Simulation summary

DFT (PBEsol) predicts that the (0 0 1) surface plane of rock-salt zirconium nitride [Fm-3m] (15.9 Å film) has an average distance from each atom to its closest neighbor of 2.233 Å, a vertical distance between the film's topmost and bottommost nuclei of 13.74 Å and a closest atom–atom distance of 2.142 Å.

DFT (PBEsol) predicts that the (010) surface of GaBO2S [Ima2] (13.5 Å film) has an average distance from each atom to its closest neighbor of 1.657 Å, a vertical distance between the film's topmost and bottommost nuclei of 12.20 Å and a closest atom–atom distance of 1.360 Å.